crystal; space group; case; theory; result
monoclinic BrClI₂In₄; #8; pressurized to 1 GPa; HSE06; computed min. direct gap 1.251 eV
monoclinic AsGa₄P₃; #6; -; WC; formation energy per atom -0.4 eV atom⁻¹
tetragonal AgAl₂CuSc₄; #123; -; MACE-MPA-0 (machine-learned potential); "G_VRH 44.11 GPa; E_VRH 109.6 GPa; elastic stiffness constant C11 148.8 GPa; elastic stiffness constant C12 6.81 GPa; elastic stiffness constant C13 56.51 GPa; elastic stiffness constant C33 100.9 GPa"
Zn2SnSiO6; R3; +1% biaxial strain in the (0001) plane; rigid-ion Morse (force field); "E(ε) − E(0) 2.669 meV atom⁻¹; average in-plane stress (σ_xx + σ_yy)/2 (tensile > 0) 4.144 GPa"